Calculated properties

Calculations on a Zn atom (bonded to 4 O; 3.78 Å from the defect) at interstitial H (charge -1; as H on metal; nearest metals Zn at 1.7 Å, Ga at 1.8 Å, Zn at 2.7 Å, Ga at 2.9 Å and Zn at 3.0 Å) in glassy InGaZnO4 with LAK on r2SCAN geometries (remark: such values missed their lab check; a learned potential made the glass; usually not the lowest form at this charge) yield a C_Q(⁶⁷Zn) of -20.3 MHz.